Computed values

Crystal & Space group & Theory & Result \\
\hline
Zr$_2$Nb & No. 129 & DFT-r2SCAN & optical dielectric constant (real part, 633 nm) -7.4; dielectric loss factor ε″ at 633 nm wavelength 17 \\
Nb3VMn8 & P1 & DFT-r2SCAN & volume scaling exponent of the magnetic moment 1.66; incompressibility K 102 GPa \\
HgCdPo2 & R3m & r2SCAN+rVV10 & ΔH$_f$ -0.16 eV/atom \\
SrZn$_6$Al$_4$ & No. 187 & DFT-r2SCAN & V/N 17.9 Å3/atom \\